Simulation summary

DFT-PBEsol run on bridgmanite (MgSiO3) (Pnma, orthorhombic), Cr(Mg) defect, 1 in 8 finished: lattice parameter a = 4.952 angstrom, unit-cell edge length b = 6.945 angstrom, unit-cell edge length c = 4.793 angstrom, mean distance between the dopant and its 8 nearest neighbours = 2.232 angstrom, relative change in volume per atom = 0.662 %